First-principles data

## BaNiO3 in P63/mmc, neutral oxygen-site vacancy (VO)
r²SCAN results
net moment change per monovacancy (ΔM_vac): 2 μB

## Co2ScAl3O8 in P21, neutral oxygen-site vacancy (VO)
r2SCAN+U results
net moment change per monovacancy (ΔM_vac): 0.00 μB